Within HSE06 with spin–orbit coupling, Si0.03125Ge0.96875/Si0.875Sn0.125 on Si0.5Ge0.5(001) is found to have an electron barrier from the first layer into the second of -0.399 eV, a hole barrier from the first layer into the second of 0.523 eV, a calculated first layer's gap of 0.719 eV and a calculated second layer's gap of 0.844 eV.
Within hybrid DFT (HSE06), Cd2Ge2AsP3 (C2) is found to have a calculated band gap of 1.35 eV.
Within r2SCAN+rVV10 with HSE06 band edges, R3m InGaZnO4(11-20) on R-3m Bi2Te2Se(0001) is found to have a valence offset (film less substrate) of -1.22 eV and a conduction offset (film less substrate) of 1.47 eV.
Fd-3m Si(111) on P21/m PbTi3O7(001) was studied in r2SCAN+rVV10, where its work of separation equals 2.14 J/m², its shortest distance across equals 1.68 Å and its interface dipole equals 1.62 eV.
ZrCoBi (100) deposited on AgGaSe2 (101), lattice match 2 was studied in r2SCAN+rVV10, where its work of separation equals 1.45 J/m², its shortest distance across equals 2.26 Å and its interface dipole equals -1.37 eV.
Within DFT (r2SCAN), intermetallic Li3Au3Sn2 (P-4m2) is found to have a bulk modulus of 68 GPa.
Within r2SCAN+rVV10, C2/c ZrMo2O8(001) on Fd-3m Si(100) is found to have a work of separation of 1.45 J/m², a shortest distance across of 1.67 Å and an interface dipole of 0.213 eV.
RbHoO2 (10-14)/InBr (111) was studied in r2SCAN+rVV10 with HSE06 band edges (remark: 4f levels left out), where its valence offset (film less substrate) equals -1.92 eV and its conduction offset (film less substrate) equals 1.84 eV.
Within r2SCAN+rVV10 with HSE06 band edges, R-3m Ca2PI(0001) on P42/nmc HfO2(101) is found to have a valence offset (film less substrate) of 2.62 eV and a conduction offset (film less substrate) of -1.36 eV.
Within r2SCAN+rVV10, In2Se3-tet/WTe2 bilayer is found to have a binding energy of 14.5 meV/Å², a spacing of 3.70 Å and an interface dipole of 0.0738 eV.
Within DFT (r2SCAN), intermetallic MnAl3 (Pnma) is found to have a shear modulus of 61 GPa and a Young's modulus of 149 GPa.
AgAlO2 (10-10) deposited on SrTiO3 (110) was studied in r2SCAN+rVV10, where its work of separation equals 0.706 J/m², its shortest distance across equals 2.03 Å and its interface dipole equals 1.05 eV.
the Hf (0001)/Cs2GeF6 (111) interface was studied in r2SCAN+rVV10 with HSE06 band edges (remark: this method failed a lab check: a barrier's change between two metals on one substrate), where its electron barrier equals 1.25 eV and its hole barrier equals 7.55 eV.
ScSi/InAlP2 (001) was studied in r2SCAN with HSE06 band edges (remark: this method failed a lab check: a barrier's change between two contacts on one III–V crystal; this method failed a lab check: a barrier's change between two nitrides or other such compounds on Si or Ge), where its electron barrier equals 0.871 eV and its hole barrier equals 1.36 eV.
Within dielectric-dependent PBE0, GaN with an a-Hf0.8Ho0.2O1.9 overlayer (remark: a learned potential made the glass; 4f levels left out) is found to have a calculated insulator gap of 6.10 eV.
W (110) on β-YF3-structured YF3 (111) was studied in r2SCAN+rVV10, where its spacing equals 2.09 Å.